Calculated properties

RPBE//r²SCAN+rVV10 predicts that the reaction Ru(acac)2(CO)2 → C12H13O6Ru* + H* (by C-H scission; Ru(acac)2(CO)2 = bis(acetylacetonato)dicarbonylruthenium) on clean Ru(0001) surface (in-plane cell area 1.57 nm²) (remark: not checked against measurements) has a reaction energy (from the separated reactants to the adsorbed products, with the surface annealed) of 0.01 eV.

r²SCAN+rVV10//rev-vdW-DF2 predicts that CH2CCHCCH(a) → CHCCHCCH(a) + H(a) on the Mo(110) facet (remark: not checked against measurements) has a reaction energy (each species adsorbed separately) of -0.75 eV.